* CaBiSe2Br [C2/m], -1.5% biaxial strain parallel to (001): DFT-r2SCAN electron effective mass 0.33 mₑ
* Ba2MnP2O8 [C2/m]: DFT-HSE06 maximum local spin moment 4.352 μB
* Y2Ge2O7 [C2/c]: DFT-r2SCAN electron effective mass 0.45 mₑ
* Rb2Al2BiAsH2 [Pm], -1.6% axial strain in the [010] direction: PET-MAD-S 1.6+D3(BJ) (machine-learned potential) volume per atom 25.2 Å³/atom
* Rh3Ni3Ru2Al8 [P4mm]: r²SCAN+rVV10 volume per atom 12.6 Å³/atom
* Ba2TiPbO6 [P4/mmm], constrained to the Ba2TiRuO6 lattice: DFT-HSE06 calculated direct gap Eg,dir 2.847 eV
* Sc3Li4Si4 [Immm]: PET-OMat-S (machine-learned potential) volume per atom 16.1 Å³/atom
* InNi3Sn3 [Cm]: DFT-PBEsol N(E) within ~0.2 eV of EF 0.470 states/eV per atom